Computed values

Task: estimate the DD-PBE0 on HSE06 geometries result for the V_{O}-V_{Zn} associate in wurtzite zinc monoxide (charge +2, spin 1, about Cs symmetry, nucleus: Zn with 4 O at 1.94 to 2.01 Å, 2.01 Å from the atom with the most spin, mean of 2 alike, the lower in isotropic coupling's size of 2 such).
Answer: quadrupole coupling eQVzz/h of ⁶⁷Zn 17.1 MHz and net spin on the atom (in its Voronoi cell) 0.006 electrons